Calculated properties

Crystal	Space group	Method	Remark	Result
HgMg3Se4	P-43m	GGA-PBEsol	-	hole mass (harmonic mean over directions) 0.351 m_e; shear modulus (Hill average) 14.62 GPa; Young's modulus (Hill average) 39.82 GPa; elastic constant C11 59.12 GPa; elastic constant C12 42.64 GPa
LaTiBiO6	P312, No. 149	r2SCAN+rVV10	doubtful	hole mass (harmonic mean over directions) 3.740 m_e
CaIn2O4	Fd-3m, No. 227	r2SCAN+D3(BJ)	doubtful	hole mass (harmonic mean over directions) 1.799 m_e
ZrGeO4	C2/m, No. 12	GGA-PBEsol	doubtful	hole mass (harmonic mean over directions) 2.338 m_e
Na2SrPbBr6	R3, No. 146	r²SCAN	doubtful	hole mass (harmonic mean over directions) 2.414 m_e
Ga2Al3P3As2	Imm2, No. 44	mBJ	-	hole mass (harmonic mean over directions) 0.367 m_e
NaBrCl2	P63/mmc, No. 194	PBEsol+D4	-	hole mass (harmonic mean over directions) 1.995 m_e; elastic constant C11 15.85 GPa; elastic constant C12 9.47 GPa; elastic constant C13 16.62 GPa; elastic constant C33 64.44 GPa
Sr2LaTaO6	C2/m	r²SCAN	-	hole mass (harmonic mean over directions) 3.151 m_e; highest zone-centre vibration of the computed cell 778.7 cm⁻¹
Mg3SnTe4	P4/mmm, No. 123	TASK	-	hole mass (harmonic mean over directions) 0.077 m_e
Pb3ZnSTe3	R3m	r²SCAN	doubtful: the gap is so narrow that the bands may be inverted	hole mass (harmonic mean over directions) 0.167 m_e
RbLiSnCl6	P312, No. 149	r²SCAN	doubtful	hole mass (harmonic mean over directions) 5.647 m_e
K2AuH5	I4mm, No. 107	PBEsol+D3	-	hole mass (harmonic mean over directions) 2.166 m_e